r2SCAN+rVV10 gives rearranged clean β-Ga₂O₃(010) + 10.2 adsorbed HCl per nm² (simulation cell with a 1.37 nm² cross-section parallel to the surface) (remark: a rebuilt layer, which a real surface needn't reach) a ⟨d(Cl–Ga)⟩ for added Cl bonded to 1 Ga of 2.190 Å.